Simulation summary

F4̄3m GaAs(110)/Fd3̄m Ge(110), fit 2; r2SCAN+rVV10; work of interfacial separation 1.54 J m⁻²; shortest nearest-neighbor distance across the interface 2.45 Å; interface dipole Δ 0.0341 eV
Fm3̄m NaF(100)/Ia3̄ Sc₂O₃(100); r2SCAN+rVV10; work of interfacial separation 1.04 J m⁻²; shortest nearest-neighbor distance across the interface 2.00 Å; interface dipole Δ -0.348 eV
Pm3̄m Ca₃BiN(100)/Pm3̄m CsPbF₃(100), fit 2; r2SCAN+rVV10; work of interfacial separation 1.61 J m⁻²; shortest nearest-neighbor distance across the interface 2.11 Å; interface dipole Δ 0.307 eV
Fm3̄m Pd(100)/C2/m Ga₂O₃(100), fit 2; r2SCAN+rVV10 (remark: this method failed a lab check: work of separation); work of interfacial separation 1.09 J m⁻²
P4/nmm BiOCl(001)/Fm3̄m LiF(100); r2SCAN+rVV10; work of interfacial separation 0.199 J m⁻²; shortest nearest-neighbor distance across the interface 3.14 Å; interface dipole Δ 0.225 eV
R3̄m CdCl₂(0001)/P3̄m1 Ag₂BaS₂(0001); r2SCAN+rVV10; work of interfacial separation 0.312 J m⁻²; shortest nearest-neighbor distance across the interface 3.06 Å; interface dipole Δ -0.404 eV
Pm3̄m KMgF₃(110)/Pnma GdScO₃(100); r2SCAN+rVV10; work of interfacial separation 2.21 J m⁻²; shortest nearest-neighbor distance across the interface 2.01 Å; interface dipole Δ 0.278 eV
Pnma Ir₃Si₄(100)/I4/mmm Y₂BiO₂(103); r2SCAN+rVV10; work of interfacial separation 1.90 J m⁻²; shortest nearest-neighbor distance across the interface 1.67 Å; ΔΦ (film relative to the substrate) 0.785 eV
F4̄3m BeSe(110)/Pnnm OsP₂(010); r2SCAN+rVV10; work of interfacial separation 1.59 J m⁻²; shortest nearest-neighbor distance across the interface 2.15 Å; interface dipole Δ 0.109 eV
Amm2 KNbO₃(010)/Pm3̄m SrZrO₃(110), fit 2; r2SCAN+rVV10; work of interfacial separation 2.60 J m⁻²; shortest nearest-neighbor distance across the interface 2.03 Å; interface dipole Δ 0.503 eV
I4₁/amd TiO₂(112)/Fm3̄m CaO(100); r2SCAN+rVV10; work of interfacial separation 0.395 J m⁻²; shortest nearest-neighbor distance across the interface 2.53 Å; interface dipole Δ 0.926 eV
Fm-3m NbN(100) on Pm-3m ScRh3(100); r2SCAN+rVV10; work of interfacial separation 3.46 J m⁻²; shortest nearest-neighbor distance across the interface 2.15 Å; ΔΦ (film relative to the substrate) -1.69 eV
I4̄ BPO₄(100)/F4̄3m SiGe(110); r2SCAN+rVV10; work of interfacial separation 0.561 J m⁻²; shortest nearest-neighbor distance across the interface 1.73 Å; interface dipole Δ 0.624 eV
P3̄m1 CaI₂(0001)/Immm Li₂PdO₂(001); r2SCAN+rVV10; work of interfacial separation 0.250 J m⁻²; shortest nearest-neighbor distance across the interface 3.01 Å; interface dipole Δ -0.0440 eV
Fm3̄m Li₃Sb(100)/Fm3̄m RbI(100); r2SCAN+rVV10; work of interfacial separation 0.366 J m⁻²; shortest nearest-neighbor distance across the interface 2.72 Å; interface dipole Δ 0.464 eV
Pm3̄m MgAg(110)/Fm3̄m CdF₂(111); r2SCAN+rVV10 (remark: this method failed a lab check: work of separation); work of interfacial separation 1.45 J m⁻²